Simulation summary

crystal & system & method & remark & Co 2p3/2 binding energy shift relative to the substrate peak [eV] \\
\hline
clean Co(0001) surface & surface Co atom (bonded to 9 Co, and to Cl and W of the adsorbate; level with the adsorbate-free surface's top heavy atom; one of 3 alike) beside the adsorbed product of the step WCl5 → WCl4* + Cl*, coverage = 1.19/nm2 & RPBE ΔSCF on r2SCAN+rVV10 geometries & its lab check passed, but had no case like this; the program warned about the relaxation's electronic state; the product may have lower forms; about the mean of a spin-split line & -0.12 \\